compound  symmetry  theory  remark  result  lab value
BiCuO3  R3c  r²SCAN  -  largest atomic moment 0.75 μB; magnetisation 0.00 T; lead of parallel spins over the best other order -116 meV per magnetic atom  -
rutile CrO2  P42/mnm  r2SCAN+U  -  largest atomic moment 1.91 μB; magnetisation 0.82 T; size of the spin polarisation at Fermi level 100 %; lead of parallel spins over the best other order 167 meV per magnetic atom  saturation magnetisation 0.647 T (rutile, 293 K)
LiAg2CoF6  C2/m  r2SCAN+U  -  largest atomic moment 3.12 μB  -
Heusler Fe2TiSn  Fm-3m  r²SCAN  -  largest atomic moment 2.19 μB; magnetisation 0.00 T; size of the spin polarisation at Fermi level 0.0 %  -
Os2O3Cl2  Pmmm  r²SCAN  -  largest atomic moment 0.35 μB; magnetisation 0.00 T; size of the spin polarisation at Fermi level 0.0 %; lead of parallel spins over the best other order -27 meV per magnetic atom  -
Ti2O2N  P-3m1  r2SCAN+rVV10  the magnetic order is undecided  largest atomic moment 0.18 μB; magnetisation 0.13 T; size of the spin polarisation at Fermi level 10 %; lead of parallel spins over the best other order 0.0 meV per magnetic atom  -
Cs8Au3  Pm-3m  r²SCAN  -  largest atomic moment 0.06 μB; magnetisation 0.04 T; size of the spin polarisation at Fermi level 17 %  -
Lu5YPd4  P4/mmm  r²SCAN  -  largest atomic moment 0.35 μB; magnetisation 0.06 T; size of the spin polarisation at Fermi level 16 %; lead of parallel spins over the best other order 12 meV per magnetic atom  -
TlIrO4  P2/m  vdW-DF3-opt2  -  largest atomic moment 0.46 μB; magnetisation 0.00 T; size of the spin polarisation at Fermi level 0.0 %; lead of parallel spins over the best other order -18 meV per magnetic atom  -
Ca3TlO  Pm-3m  r²SCAN  -  largest atomic moment 0.16 μB; magnetisation 0.05 T; size of the spin polarisation at Fermi level 7 %; lead of parallel spins over the best other order 19 meV per magnetic atom  -
Sc2ZrIn  P4/mmm  r²SCAN  -  largest atomic moment 0.83 μB; magnetisation 0.30 T; size of the spin polarisation at Fermi level 12 %; lead of parallel spins over the best other order 30.2 meV per magnetic atom  -
RbFeZnAs2  I-4m2  r²SCAN  -  largest atomic moment 3.28 μB; magnetisation 0.00 T; lead of parallel spins over the best other order -392 meV per magnetic atom  -
ZrTi3H4  Cmmm  r²SCAN  the magnetic order is undecided  largest atomic moment 0.20 μB; magnetisation 0.01 T; size of the spin polarisation at Fermi level 5 %; lead of parallel spins over the best other order 1 meV per magnetic atom  -
CoCuBe2  Fm-3m  r²SCAN  -  largest atomic moment 1.15 μB; magnetisation 0.00 T; size of the spin polarisation at Fermi level 0.0 %; lead of parallel spins over the best other order -84.6 meV per magnetic atom  -
CrOs2Be  Fm-3m  r²SCAN  the magnetic order is undecided  largest atomic moment 0.50 μB; magnetisation 0.09 T; size of the spin polarisation at Fermi level 48 %; lead of parallel spins over the best other order 0.0 meV per magnetic atom  -
BaP  Fm-3m  r²SCAN  -  largest atomic moment 0.73 μB; magnetisation 0.16 T; size of the spin polarisation at Fermi level 96 %; lead of parallel spins over the best other order 7.5 meV per magnetic atom  -